First-principles data

amorphous indium gallium zinc oxide with an atomic ratio of In:Ga:Zn = 3:1:1, In atom (bonded to 6 O; to 5 O without the defect; 3.85 Å from the defect) at interstitial H (charge +1; as a hydroxyl; nearest metals In at 2.3 Å, In at 2.6 Å, In at 2.7 Å, In at 2.9 Å and In at 3.3 Å) / r²SCAN (remark: such values missed their lab check, which had only other elements; a learned potential made the glass; includes a lasting rearrangement of the glass) / C_Q(¹¹⁵In) -197 MHz / EFG tensor asymmetry 0.79
amorphous In-Zn oxide (In:Zn = 5:1), In atom (bonded to 5 O; to 6 O without the defect; 2.32 Å from the defect) at an O vacancy (charge 0; the missing O was bonded to 4 In; nearest metals In at 1.9 Å, In at 2.3 Å, In at 2.5 Å, In at 2.7 Å and Zn at 3.1 Å) / r²SCAN (remark: such values missed their lab check, which had only other elements; a learned potential made the glass; it may ionize in a larger cell) / C_Q(¹¹⁵In) 216 MHz / EFG tensor asymmetry 0.57
amorphous In-Ga-O with In:Ga = 2:1, In atom (bonded to 5 O at 2.06 to 2.22 Å), defect-free, quenched sample 5 / HSE06 on r2SCAN geometries (remark: such values missed their lab check, which had only other elements; a learned potential made the glass) / C_Q(¹¹⁵In) 168 MHz
amorphous In-Ga-O with In:Ga = 1:5, In atom (bonded to 6 O; to 5 O without the defect; 3.19 Å from the defect) at interstitial H (charge -1; as a hydroxyl; nearest metals Ga at 2.4 Å, Ga at 2.7 Å, In at 2.7 Å, Ga at 2.8 Å and In at 3.2 Å) / LAK on r2SCAN geometries (remark: such values missed their lab check, which had only other elements; a learned potential made the glass; it may ionize in a larger cell; metals trap two of the electrons, and in HSE06 such forms are almost never as stable as charge +1) / C_Q(¹¹⁵In) 260 MHz
amorphous indium gallium zinc oxide with an atomic ratio of In:Ga:Zn = 10:1:1, In atom (bonded to 5 O at 2.09 to 2.31 Å), defect-free, quenched sample 5 / HSE06 on r2SCAN geometries (remark: such values missed their lab check, which had only other elements; a learned potential made the glass) / C_Q(¹¹⁵In) 245 MHz
a-InGaZnO$_{4}$ cooled at a rate of 3 × 10¹² K/s, In atom (bonded to 6 O; 3.44 Å from the defect) at an O vacancy with one H 2.3 Å away (charge -1; as H on metal; the missing O was bonded to 2 In and 1 Ga; the metals nearest to the vacant site are Ga at 1.4 Å, In at 1.8 Å, In at 2.2 Å, Ga at 3.3 Å and Zn at 3.5 Å) / LAK on r2SCAN geometries (remark: such values missed their lab check, which had only other elements; a learned potential made the glass; metals trap two of the electrons, and in HSE06 such forms are almost never as stable as charge +1) / C_Q(¹¹⁵In) 134 MHz
amorphous indium gallium zinc oxide with an atomic ratio of In:Ga:Zn = 3:2:1, In atom (bonded to 5 O; 3.36 Å from the defect) at an O vacancy holding two H (charge 0; as two H on metals; the missing O was bonded to 1 In, 1 Ga and 1 Zn; nearest metals Ga at 1.8 Å, Zn at 1.9 Å, In at 2.2 Å, Ga at 3.2 Å and Ga at 3.5 Å) / LAK on r2SCAN geometries (remark: such values missed their lab check, which had only other elements; a learned potential made the glass; the sign means little, as η is near 1) / C_Q(¹¹⁵In) -78 MHz
amorphous indium gallium zinc oxide with an atomic ratio of In:Ga:Zn = 5:1:6, In atom (bonded to 5 O at 2.11 to 2.19 Å), defect-free, quenched sample 5 / r²SCAN (remark: such values missed their lab check, which had only other elements; a learned potential made the glass) / C_Q(¹¹⁵In) 184 MHz / EFG tensor asymmetry 0.34
amorphous indium gallium zinc oxide with an atomic ratio of In:Ga:Zn = 2:3:1, In atom (bonded to 5 O; 3.57 Å from the defect) at an O vacancy holding two H (charge +2; as one H on metal and a hydroxyl; the missing O was bonded to 2 In and 2 Ga; nearest metals Ga at 1.9 Å, Ga at 2.4 Å, In at 2.5 Å, In at 3.0 Å and In at 3.4 Å) / HSE06 on r2SCAN geometries (remark: such values missed their lab check, which had only other elements; a learned potential made the glass) / C_Q(¹¹⁵In) -212 MHz
amorphous In-Zn-O with In:Zn = 1:2, In atom (bonded to 6 O; 3.50 Å from the defect) at an O vacancy holding two H (charge 0; as two H on metals; the missing O was bonded to 1 In and 3 Zn; nearest metals Zn at 1.8 Å, In at 1.8 Å, Zn at 2.2 Å, Zn at 2.7 Å and In at 3.2 Å) / r²SCAN (remark: such values missed their lab check, which had only other elements; a learned potential made the glass; the sign means little, as η is near 1) / C_Q(¹¹⁵In) -106 MHz / EFG tensor asymmetry 0.91
amorphous In-Ga-O with In:Ga = 3:1, In atom (bonded to 6 O at 2.12 to 2.36 Å) (the lower in coupling of 2 such), defect-free, quenched sample 6 / HSE06 on r2SCAN geometries (remark: such values missed their lab check, which had only other elements; a learned potential made the glass) / C_Q(¹¹⁵In) -160 MHz
amorphous In-Zn-O with In:Zn = 2:1, In atom (bonded to 5 O at 2.13 to 2.28 Å), defect-free, quenched sample 6 / r²SCAN (remark: such values missed their lab check, which had only other elements; a learned potential made the glass) / C_Q(¹¹⁵In) 111 MHz / EFG tensor asymmetry 0.60
amorphous indium gallium zinc oxide with an atomic ratio of In:Ga:Zn = 2:1:2, In atom (bonded to 6 O at 2.15 to 2.41 Å), defect-free, quenched sample 7 / r²SCAN (remark: such values missed their lab check, which had only other elements; a learned potential made the glass; the sign means little, as η is near 1) / C_Q(¹¹⁵In) 151 MHz / EFG tensor asymmetry 0.97
amorphous In-Zn oxide (In:Zn = 1:5), In atom (bonded to 5 O; 2.94 Å from the defect) at an O vacancy (charge 0; the missing O was bonded to 2 In and 2 Zn; nearest metals Zn at 1.7 Å, In at 1.9 Å, In at 2.3 Å, Zn at 2.3 Å and Zn at 2.9 Å) / r²SCAN (remark: such values missed their lab check, which had only other elements; a learned potential made the glass; it may ionize in a larger cell) / C_Q(¹¹⁵In) 291 MHz / EFG tensor asymmetry 0.70
amorphous In-Ga-Zn oxide (In:Ga:Zn = 3:1:2), In atom (bonded to 5 O; 2.84 Å from the defect) at an O vacancy with one H 4.0 Å away (charge -1; as H on metal; the missing O was bonded to 2 In and 2 Zn; the metals nearest to the vacant site are In at 1.3 Å, In at 1.7 Å, In at 2.8 Å, Zn at 3.8 Å and Ga at 3.8 Å) / HSE06 on r2SCAN geometries (remark: such values missed their lab check, which had only other elements; a learned potential made the glass; metals trap two of the electrons, and in HSE06 such forms are almost never as stable as charge +1) / C_Q(¹¹⁵In) 457 MHz
amorphous In-Zn-O with In:Zn = 1:1, In atom (bonded to 6 O and 1 H; to 6 O without the defect; 2.07 Å from the defect) at an O vacancy holding two H (charge 0; as two H on metals; the missing O was bonded to 2 In and 2 Zn; nearest metals Zn at 2.0 Å, In at 2.1 Å, Zn at 2.5 Å, In at 2.7 Å and In at 3.4 Å) / r²SCAN (remark: such values missed their lab check, which had only other elements; a learned potential made the glass; the structure isn't a minimum in HSE06) / C_Q(¹¹⁵In) -229 MHz / EFG tensor asymmetry 0.88
amorphous In-Ga-Zn oxide (In:Ga:Zn = 2:1:3), In atom (with a share of the trapped electrons; neighbours O at 2.23, 2.25, 2.32 and 2.40 Å; nearest metal Zn at 2.98 Å; 1.75 Å from the defect) at an O vacancy holding one H (charge -1; as H on metal; the missing O was bonded to 2 In and 2 Zn; nearest metals Zn at 1.5 Å, In at 1.7 Å, Zn at 2.1 Å, In at 2.5 Å and In at 3.5 Å) / r²SCAN (remark: such values missed their lab check, which had only other elements; a learned potential made the glass; it may ionize in a larger cell; metals trap two of the electrons, and in HSE06 such forms are almost never as stable as charge +1) / C_Q(¹¹⁵In) -185 MHz / EFG tensor asymmetry 0.25
amorphous In2O3, In atom (bonded to 5 O; to 6 O without the defect; 2.33 Å from the defect) at an O vacancy (charge 0; the missing O was bonded to 3 In; nearest metals In at 1.9 Å, In at 2.0 Å, In at 2.3 Å, In at 2.5 Å and In at 3.4 Å) / LAK on r2SCAN geometries (remark: such values missed their lab check, which had only other elements; a learned potential made the glass; it may ionize in a larger cell; includes a lasting rearrangement of the glass; the sign means little, as η is near 1) / C_Q(¹¹⁵In) 204 MHz
amorphous In-Ga-O with In:Ga = 1:2, In atom (bonded to 5 O at 2.09 to 2.29 Å), defect-free, quenched sample 4 / HSE06 on r2SCAN geometries (remark: such values missed their lab check, which had only other elements; a learned potential made the glass) / C_Q(¹¹⁵In) -267 MHz
amorphous indium gallium zinc oxide with an atomic ratio of In:Ga:Zn = 1:2:1, In atom (bonded to 5 O at 2.06 to 2.30 Å), defect-free, quenched sample 7 / HSE06 on r2SCAN geometries (remark: such values missed their lab check, which had only other elements; a learned potential made the glass) / C_Q(¹¹⁵In) 246 MHz
amorphous In-Ga-O with In:Ga = 1:1, In atom (bonded to 5 O at 2.05 to 2.37 Å) (the lower in coupling of 2 such), defect-free, quenched sample 8 / r²SCAN (remark: such values missed their lab check, which had only other elements; a learned potential made the glass) / C_Q(¹¹⁵In) -260 MHz / EFG tensor asymmetry 0.72